When the neutral C interstitial in hexagonal Ir3Ti4 [P63/m] (28-atom host supercell, Ti-rich regime) is calculated with BEEF-vdW (remark: doubtful: it includes the strain energy of another functional's geometry), the ΔEf is -1.1 eV.